DFT results

According to PBE+U, monoclinic CaSb$_2$Co$_2$O$_7$ in No. 5 has a maximum spin magnetic moment on a single atom of 2.920 μB.
According to PBE, tetragonal CaSnO$_2$S in No. 123 (on the lattice of CaTiO2S) has a c$_{33}$ of 234.4 GPa, a c$_{44}$ of 34.66 GPa, a VRH Poisson's ratio of 0.315, a v$_L$ (polycrystal) of 7.411 km/s, a S-wave velocity of the polycrystalline material of 3.849 km/s and a θ$_D$^el of 519.8 K.
In experiments on unstrained Bi2Te3 (R-3m), the density is 7.73 g/cm³ (298 K). In experiments on unstrained Bi2Te3 (tetradymite, R-3m), a = 4.383, c = 30.487 Å (298 K). At the PBE+D3(BJ) level, Bi2Te3 in R-3m (-1% biaxial strain in the (0001) plane) shows a cell parameter a of 4.344 angstrom, a unit-cell edge length c of 30.58 angstrom, a density ρ of 7.984 g/cc, a ⟨d$_{NN}$⟩ of 3.096 angstrom, a shortest Bi–neighbor distance in the first coordination shell of 3.062 angstrom and a longest Bi bond length in the first coordination shell of 3.234 angstrom.
At the LDA level, rhombohedral Li$_7$TaO$_6$ in No. 146 (-0.5% uniaxial strain along [0001]) shows an E$_{strained}$ − E$_{unstrained}$ of 0.151 meV per atom and a uniaxial stress σ (positive in tension) of -0.795 GPa.